Simulation summary

We ran transition-state theory on PBEsol with r2SCAN+rVV10's prefactor on a single W atom adsorbed on Cu(110) (remark: the same calculation in r2SCAN+rVV10 missed its lab check on barriers; the adatom is metastable, as it's lower once it enters or rearranges the surface; functionals disagree on its spin; the prefactor is assumed, and may be tenfold off; only a scale, as the barrier is under 3 kT) and found that its k_hop per path along the easiest direction (T = 250 °C) is 3.1e+11 s⁻¹ and its k_hop per path along the easiest direction (T = 400 °C) is 5.2e+11 s⁻¹.